Calculated properties

Compound	System	Method	Remark	Initial-state O 1s binding-energy shift (relative to its element's mean in the defect-free film) [eV]	Initial-state O 1s binding-energy shift (relative to the same atom without the defect) [eV]
low-density amorphous structure of InGaZnO₄ at 4.75 grams per cubic centimetre	O atom (bonded to 3 In and 1 Zn; 3.13 Å from the defect) at an O vacancy (charge +2; the missing O was bonded to 2 In and 2 Zn; nearest metals Zn at 1.9 Å, Zn at 2.3 Å, In at 2.3 Å, In at 3.0 Å and Zn at 3.3 Å)	DFT-r2SCAN	not checked against measurements; a learned potential made the glass; the structure isn't a minimum in HSE06; includes a lasting rearrangement of the glass; without the cell's charged background, about 0.2 eV higher per unit of positive charge; with the core hole its sign may differ	0.98	0.11